At the r2SCAN molecular dynamics level, the recoil ejection of Br from the surface of initially bare amorphous InGaZnO4, then modified (added HBr: 3.4 per nm²) (kick along the outward normal to the Br atom, which has 1 Br-In bond to the surface and is outermost, 1.16 nm² cell at 0 K, one trajectory after a recoil of 4.614 eV) (remark: the fragment may still share charge with the slab where its flight was stopped; a learned potential made the glass) shows a change in potential energy ΔU at t = 155.8 fs of 3.15 eV.
At the r2SCAN level, an In atom (bonded to 6 O; 3.37 Å from the defect) at interstitial H (charge -1; as a hydroxyl; nearest metals Zn at 2.3 Å, Zn at 2.4 Å, Ga at 2.7 Å, Zn at 2.9 Å and Ga at 3.0 Å) in amorphous multicomponent oxide with In, Ga and Zn cations in a mole ratio of 2:1:3 (remark: such values missed their lab check, which had only other elements; a learned potential made the glass; it may ionize in a larger cell; metals trap two of the electrons, and in HSE06 such forms are almost never as stable as charge +1) shows a ¹¹⁵In quadrupolar coupling constant C_Q of -210 MHz and an EFG asymmetry parameter η of 0.42.
At the r2SCAN level, a pair made of hydrogen in an interstitial position and substitutional tantalum on the hafnium site (H(i)–Ta(Hf)) in HfO2 (hafnium dioxide) in Pca2_1 (lowest-energy structure taken separately for each charge) (remark: not checked against measurements) shows a ΔV_rel (q = -1, EF = EV) of 2.6 Å^3 and a relaxation volume in charge state -1 with the Fermi level at the conduction band minimum of 0.8 Å^3.
At the r2SCAN level, an O atom (bonded to 1 In and 2 Ga; to 1 In and 3 Ga without the defect; 2.86 Å from the defect) at interstitial H (charge +1; as a hydroxyl; nearest metals Ga at 2.3 Å, Ga at 2.5 Å, Ga at 2.7 Å, In at 2.9 Å and In at 3.1 Å) in non-crystalline In-Ga oxide of metal composition In:Ga = 1:5 (remark: such values missed their lab check; a learned potential made the glass) shows a ¹⁷O quadrupole coupling constant (C_Q) of 5.07 MHz and an EFG asymmetry parameter η of 0.77.
At the r2SCAN level, the F-O pair (F off-centre on a vacant Co site and interstitial O) in Co in Fm-3m (108-site supercell, 2.43 Å apart, sharing no host neighbours, F beside 4 Co, O beside 5 Co) (remark: not checked against measurements; r2SCAN overstates cobalt's moment; may include binding to the vacancy beside F; the interaction reaches far, so further shells and periodic images may matter) shows a binding energy of the complex (positive if association is favoured) of 1.232 eV.
According to HSE06, a pair made of hydrogen in an interstitial position and a substitutional sulfur impurity (H(i)–S(C)) in diamond (carbon) (lowest-energy structure taken separately for each charge) has a ΔE_form at ε_vol = -1.5% (hydrostatic), q = +1, EF at VBM of 437 meV, a ΔE_form at ε_vol = +1.5% (hydrostatic), q = +1, EF at VBM of -426 meV, a formation energy relative to the unstrained crystal at -2% biaxial strain in the (001) plane, most stable orientation, defect charge +1, Fermi energy at the valence band edge of 1174 meV, a formation energy relative to the unstrained crystal at +2% biaxial strain in the (001) plane, most stable orientation, defect charge +1, Fermi energy at the valence band edge of -743 meV, a strain-induced shift in formation energy for the lowest-energy defect orientation, uniaxial stress along [110], -1% strain, q = +1, EF = E_VBM of 255 meV and a strain-induced shift in formation energy for the lowest-energy defect orientation, uniaxial stress along [110], +1% strain, q = +1, EF = E_VBM of -237 meV.
According to r2SCAN + T-matrix and Boltzmann transport, substitutional tungsten on the gallium site (WGa) in monoclinic gallia (octahedral Ga site, charge state +2, 1 unpaired electron, no phonon–free-carrier scattering, 1×10²⁰ cm⁻³, direction-averaged) (remark: this method missed its lab check on dopants that give free carriers; the defect's scattering is probably a little low; leaves out scattering by the defect's spin or reorientation) has a phononic thermal conductivity kph at 200 K of 21.4 W m-1 K-1, a phononic thermal conductivity kph at 400 K of 11.0 W m-1 K-1 and a phononic thermal conductivity kph at 600 K of 7.53 W m-1 K-1.
According to RPBE, HfB2 (hafnium diboride) in P6/mmm (AlB2 structure, sheared on the (0001) plane in the [2-1-10] direction, all other stresses zero) (remark: the same calculation in r2SCAN missed its lab check) has an ideal shear strength τ_max (first peak of true stress vs. strain) of 40.0 GPa.